Calculated properties

CF3C(O)O(ads) → CF2C(O)O(ads) + F(ads) on Ir(111) at an O precoverage of 5.8 nm⁻², lateral cell area: 1.03 nm²; harmonic transition-state theory on RPBE//rev-vdW-DF2; log10 of the forward rate constant in s⁻¹ (200 °C): -13.4; log10 of the forward rate constant in s⁻¹ (300 °C): -8.8; log10 of the forward rate constant in s⁻¹ (400 °C): -5.5; log10 of the backward rate constant in s⁻¹ (300 °C, per site at unit coverages): 1.9
dissociation of adsorbed RuF5 into adsorbed RuF4 and F on CO-precovered Ru(0001) (7.9 CO per nm²), lateral cell area: 1.02 nm²; harmonic transition-state theory on RPBE//rev-vdW-DF2 (remark: may be too fast, as any rise to the separated fragments isn't counted); log10 of the forward rate constant in s⁻¹ (200 °C): 11.8; log10 of the forward rate constant in s⁻¹ (300 °C): 12.1; log10 of the forward rate constant in s⁻¹ (400 °C): 12.3; log10 of the reaction probability per collision from the gas (300 °C, if the layer doesn't block it): -1.3
surface reaction CoI* ⟶ Co* + I* on the Co/Si-terminated CoSi2(110) slab; harmonic transition-state theory on rev-vdW-DF2 (remark: this method missed its lab check on barriers); log10 of the forward rate constant in s⁻¹ (200 °C): 9.2; log10 of the forward rate constant in s⁻¹ (300 °C): 9.7; log10 of the forward rate constant in s⁻¹ (400 °C): 10.0; log10 of the backward rate constant in s⁻¹ (300 °C, per site at unit coverages): 8.1
reaction (CH3)2NNH2* → N(CH3)2* + NH2* on Mo(110) precovered with 4.5 N(CH3)2 per nm², lateral cell area: 1.12 nm²; harmonic transition-state theory on r²SCAN+rVV10//rev-vdW-DF2 (remark: the same calculation in rev-vdW-DF2 missed its lab check on clean surfaces' barriers; the layer rearranges into a higher form than its reference, and a lower one may exist; only an estimate, as no saddle converged; may be too fast, as any rise to the separated fragments isn't counted); log10 of the forward rate constant in s⁻¹ (200 °C): 7.5; log10 of the forward rate constant in s⁻¹ (300 °C): 8.7; log10 of the forward rate constant in s⁻¹ (400 °C): 9.5
RhCl(PF3)2* dissociation into RhCl(PF3)* and PF3* on Rh(211) with 7.9 preadsorbed NH per nm², lateral cell area: 1.78 nm²; harmonic transition-state theory on rev-vdW-DF2 (remark: this method missed its lab check on clean surfaces' barriers; an adsorbed state may be short-lived; it may split as it lands; the saddle has no imaginary mode on a rigid slab; may be too fast, as any rise to the separated fragments isn't counted); log10 of the forward rate constant in s⁻¹ (200 °C): 11.7; log10 of the forward rate constant in s⁻¹ (300 °C): 11.7; log10 of the forward rate constant in s⁻¹ (400 °C): 11.7
NH3* + O* → NH2* + OH* on the Si-terminated HfSi(210) surface (b < c < a); harmonic transition-state theory on optB88-vdW//rev-vdW-DF2 (remark: the same calculation in rev-vdW-DF2 missed its lab check on barriers); log10 of the forward rate constant in s⁻¹ (200 °C, per site at unit coverages): -1.1; log10 of the forward rate constant in s⁻¹ (300 °C, per site at unit coverages): 1.2; log10 of the forward rate constant in s⁻¹ (400 °C, per site at unit coverages): 2.8; log10 of the backward rate constant in s⁻¹ (300 °C, per site at unit coverages): 8.8
surface decomposition of CH3CHCH3* to CH3CCH3* + H* on the Al termination of NiAl(100); harmonic transition-state theory on optB88-vdW//rev-vdW-DF2 (remark: the same calculation in rev-vdW-DF2 missed its lab check on barriers); log10 of the forward rate constant in s⁻¹ (200 °C): 2.2; log10 of the forward rate constant in s⁻¹ (300 °C): 4.1; log10 of the forward rate constant in s⁻¹ (400 °C): 5.5; log10 of the backward rate constant in s⁻¹ (300 °C, per site at unit coverages): 3.1
*Al(CH3)2Cl decomposition to *Al(CH3)Cl + *CH3 over the Al-terminated (100) facet of RuAl already covered by 13.0 F adatoms per nm², lateral cell area: 1.07 nm²; harmonic transition-state theory on rev-vdW-DF2 (remark: this method missed its lab check on clean surfaces' barriers; the surface itself rearranges; the layer rearranges into a higher form than its reference, and a lower one may exist; an adsorbed state may be short-lived; the barrier may be too high, as the path starts above the reactants' lowest state; may be too fast, as any rise to the separated fragments isn't counted); log10 of the forward rate constant in s⁻¹ (200 °C): 2.7; log10 of the forward rate constant in s⁻¹ (300 °C): 4.3; log10 of the forward rate constant in s⁻¹ (400 °C): 5.4